Calculated properties

| Crystal | Symmetry | experimental value | Method | E$_f$ [eV/atom] |
|---|---|---|---|---|
| CrNiSb2 | P-3m1 | - | r2SCAN | -0.2 |
| Fe$_4$Rh$_3$Ir | Im$\bar{3}$m, No. 229 | - | r2SCAN | -0.2 |
| Eu$_2$TeI$_2$ | P$\bar{3}$m1, No. 164 | - | r2SCAN+rVV10 | -1.9 |
| potassium vanadyl phosphate | Pna2$_1$, No. 33 | - | r2SCAN+U | -2.6 |
| aluminum bromide | P2$_1$/c, No. 14 | formation enthalpy -511 kJ/mol (298 K) | r2SCAN+D4 | -1.2 |
| Ta$_2$NiC | P4/nmm, No. 129 | - | r2SCAN | -0.5 |
| LaRh$_4$In$_4$ | P4/nmm, No. 129 | - | r2SCAN | -0.6 |
| La$_2$CuSnO$_6$ | P2$_1$/c, No. 14 | - | r2SCAN+rVV10 | -2.7 |
| Nb$_3$W | Pm$\bar{3}$n, No. 223 | - | r2SCAN | 0.1 |
| Tl$_4$MnI$_6$ | Im$\bar{3}$m, No. 229 | - | r2SCAN+U+rVV10 | -0.7 |
| PdAu$_2$Ga$_6$ | I4/mmm, No. 139 | - | r2SCAN | -0.3 |
| Ba2LuAuO4 | P4/mmm | - | r2SCANh | -2.7 |
| LiNi$_2$FeO$_4$ | P2/c, No. 13 | - | HSE06 | -1.7 |
| Hf$_2$SnO$_6$ | P4$_2$/mnm, No. 136 | - | r2SCAN | -3.1 |
| PbAl2O4 | Cm | - | PBE | -2.4 |
| Li$_3$SrTaO$_5$ | P$\bar{1}$, No. 2 | - | r2SCAN | -2.7 |